According to r2SCAN on r2SCAN+rVV10 geometries, an unsupported (100) nanosheet comprising 6 cationic layers of orthorhombic Pca21-HfO2 (polarization along c, HCl adsorbed on both sides, 2 per side per 25 Å² surface cell) (remark: not checked against measurements) has a surface formation energy (mean of both faces, relative to the crystal and free HCl at 0 K) of 0.04 J/m2, a total energy referenced to the bulk monoclinic (P21/c) crystal and isolated HCl molecules at T = 0 K of 71.3 meV per cation, an energy of the parent bulk crystal relative to the bulk monoclinic (P21/c) phase of 61.7 meV per cation and a binding energy per adsorbed HCl relative to the pristine film (negative for favorable binding) of -1.313 eV.
At the PBEsol on r2SCAN+rVV10 geometries level, a free-standing ZrO2 slab (parent phase: monoclinic P21/c, orientation: (111), cation layers: 2) (unpassivated) (remark: not checked against measurements) shows a surface formation energy (mean of both faces) of 1.26 J/m2, an energy above the bulk monoclinic (P21/c) polymorph of 969.0 meV per cation and a magnitude of the vacuum-level step across the film of 0.00 eV.
According to LDA on r2SCAN+rVV10 geometries, an unsupported (110) nanosheet comprising 8 cationic layers of orthorhombic Pca21-Hf0.5Zr0.5O2 (polar axis along c, alternating Hf/Zr layers, 3 extra O per 37 Å² on each face, bound as peroxide) (remark: not checked against measurements) has a surface formation energy (mean of both faces, relative to the crystal and free O2 at 0 K) of 1.90 J/m2, a total energy referenced to the bulk monoclinic (P21/c) crystal and isolated O2 molecules at T = 0 K of 589.7 meV per cation, an energy of the parent bulk crystal relative to the bulk monoclinic (P21/c) phase of 43.9 meV per cation, a ΔE per O added as peroxide (from bare film + O2, ΔE < 0 favourable) of 0.089 eV and a magnitude of the vacuum-level step across the film of 0.35 eV.
At the one-shot HSE06 on r2SCAN+rVV10 orbitals and geometries level, a substrate-free TiO2 film (tetragonal rutile, P42/mnm) with (100) orientation and 6 layers of cations (2×2 surface supercell (54 Å²), each surface carrying 2 additional O as peroxo species) (remark: not checked against measurements) shows a surface formation energy (mean of both faces, relative to the crystal and free O2 at 0 K) of 1.13 J/m2, a ΔE per O added as peroxide (from bare film + O2, ΔE < 0 favourable) of 0.640 eV and an ionisation potential shift relative to the clean slab (measured from the bulk valence band maximum, averaged over the two faces) of 0.05 eV.
According to rev-vdW-DF2, the (110) surface of Pt2Si [I4/mmm] (outer planes as cut: Si/Pt2/Si/Pt2 at depths of 0.0/1.4/2.8/4.2 Å, axes: 4.0 × 4.0 × 6.0 Å) (remark: not checked against measurements) has a surface formation energy (at mid-range chemical potentials) of 1.89 J/m2, a surface formation energy (Si-poor limit) of 2.24 J/m2 and a surface formation energy (Si-rich limit) of 1.55 J/m2.
According to r2SCAN+rVV10//rev-vdW-DF2, the (112) surface of CuAl2 [I4/mcm] (outer planes as cut: Al2Cu2/Al/Al/Al2Cu2 at depths of 0.0/0.7/1.4/2.1 Å, axes: 6.0 × 6.0 × 4.9 Å) (remark: not checked against measurements; in this method the crystal is unstable against its neighbouring phases) has a surface formation energy (at mid-range chemical potentials) of 1.78 J/m2.
At the rev-vdW-DF2 level, a (1 1 1) slab of orthorhombic IrSi [#62] (outer planes as cut: Si/Ir/Si2/Ir at depths of 0.0/0.2/0.3/0.5 Å, axes: 5.6 × 3.3 × 6.3 Å) (remark: not checked against measurements) shows a surface formation energy (at mid-range chemical potentials) of 1.84 J/m2, a surface formation energy (Si-poor limit) of 1.98 J/m2 and a surface formation energy (Si-rich limit) of 1.70 J/m2.
According to r2SCAN+rVV10, a free-standing (11-20) film of 6 cation layers cut from α (corundum, R-3c) Ga2O3 (indexed on a 5.0 × 5.0 × 13.4 Å cell, with 4 H2O taken up on each face per 39 Å² cell) (remark: this method missed its lab check) has a surface formation energy (mean of both faces, relative to the crystal and free H2O at 0 K) of -0.51 J/m2 and a binding energy per adsorbed H2O relative to the pristine film (negative for favorable binding) of -1.457 eV.
According to r2SCAN+rVV10, an unsupported (0001) nanosheet of 4 cation layers taken from the wurtzite polymorph of GaN (P6_3mc) (3 each of F⁻ and H⁺ adsorbed on the positive and negative surfaces, respectively, per 2×2 cell of 35 Å²) (remark: not checked against measurements) has a surface formation energy (mean of both faces, relative to the crystal and free HF at 0 K) of 0.25 J/m2 and an energy relative to bulk wurtzite (P63mc) and isolated HF at 0 K of 68.2 meV per cation.
At the one-shot HSE06 on r2SCAN+rVV10 orbitals and geometries level, an unsupported (11-20) nanosheet of 10 cation layers taken from the wurtzite polymorph of ZnO (P6_3mc) (with 3 adsorbed HF per face in a 29 Å² surface unit cell) (remark: not checked against measurements) shows a surface formation energy (mean of both faces, relative to the crystal and free HF at 0 K) of -1.08 J/m2, an energy relative to bulk wurtzite (P63mc) and isolated HF at 0 K of -195.8 meV per cation and a binding energy per adsorbed HF relative to the pristine film (negative for favorable binding) of -1.282 eV.